{"compound": "zirconium nitride (ZrN)", "space_group": "No. 194", "system": "neutral H in an interstitial position, supercell of 36 atoms", "method": "r²SCAN", "mean density of states in a window of roughly ±0.4 eV centred on EF [states/eV per atom]": 0.245}
{"compound": "Hf2CO", "space_group": "R-3m", "system": "N substituting for C, 25% N", "method": "GGA-PBEsol", "mean density of states in a window of roughly ±0.4 eV centred on EF [states/eV per atom]": 0.268}
{"compound": "Cd2SSe", "space_group": "No. 166", "system": "neutral Se monovacancy, supercell of 28 atoms", "method": "GGA-PBE", "mean density of states in a window of roughly ±0.4 eV centred on EF [states/eV per atom]": 0.118}
{"compound": "Nb2W2S5Se3", "space_group": "No. 156", "system": "Bi-for-S substitution (site 1 of 5), site fraction 1/15", "method": "r²SCAN", "mean density of states in a window of roughly ±0.4 eV centred on EF [states/eV per atom]": 0.300}